When CoMnTe2 (space group P-3m1) is calculated with DFT (r2SCAN), the E_form is -0.26 eV/atom. When Lu6CoV5O22(O2) (space group Imm2) is calculated with r2SCAN+U, the E_form is -2.90 eV/atom. We ran DFT (r2SCAN) on BiGaO4 (space group P2/c) and found that its E_form is -1.36 eV/atom. We ran DFT (r2SCAN) on Cu3HfTa3O12 (space group R3) and found that its E_form is -2.42 eV/atom. We ran DFT (r2SCAN) on Cd2ZnBeSe4 (space group Pmn2_1) and found that its E_form is -0.80 eV/atom. When SrMgCl4 (space group I4_1/a) is calculated with r2SCAN+rVV10, the E_form is -2.54 eV/atom. We ran DFT (r2SCAN) on Ti2BN (space group R-3m) and found that its E_form is -1.43 eV/atom. When Ir3Sn12H (space group P1) (without spin polarization) is calculated with DFT (r2SCAN), the E_form is -0.12 eV/atom. We ran r2SCAN+rVV10 on Gd8O11(O2) (space group P2/m) and found that its E_form is -3.55 eV/atom. When ScGaWO6 (space group C2/c) is calculated with DFT (r2SCAN), the E_form is -2.63 eV/atom. When NiTi11O24 (space group Cmmm) is calculated with r2SCAN+U, the E_form is -3.05 eV/atom. We ran DFT (r2SCAN) on LaMoN3 (space group C2/c) and found that its E_form is -1.10 eV/atom. We ran DFT (r2SCAN) on Ir9O (space group C2/m) and found that its E_form is 0.09 eV/atom. When YBiTe3 (space group R3m) is calculated with r2SCAN+rVV10, the E_form is -0.95 eV/atom. We ran r2SCAN+rVV10 on CaPdO2 (space group P4/mmm) and found that its E_form is -1.85 eV/atom. When Y2ThPt (space group Pnma) is calculated with DFT (r2SCAN), the E_form is -0.69 eV/atom. We ran r2SCAN+D4 on Sc6AsTe7I7 (space group P321) and found that its E_form is -1.24 eV/atom. We ran hybrid DFT (HSE06) on CrVO4-type TiSiO4 and found that its E_form is -2.91 eV/atom. We ran DFT (r2SCAN) on Ce3N4 (space group I-43d) and found that its E_form is -1.50 eV/atom. We ran r2SCAN+rVV10 on SrSnBi2 (space group P4/mmm) and found that its E_form is -0.46 eV/atom. When Nb14CoAl6C7 (space group P6_3/m) is calculated with DFT (r2SCAN), the E_form is -0.54 eV/atom. We ran r2SCAN+rVV10 on Ba2Sr2O(O2)3 (space group P4/mmm) and found that its E_form is -2.27 eV/atom. We ran DFT (r2SCAN) on BaPbF6 (space group R-3m) and found that its E_form is -2.95 eV/atom. When RbRhGe (space group P4/nmm) is calculated with DFT (r2SCAN), the E_form is -0.45 eV/atom.